{"formula": "Fr6Se2IBr", "sg": "P-6m2", "case": "+2% biaxial strain in the (0001) plane", "xc": "HSE06", "theoretical min. direct gap [eV]": 1.974}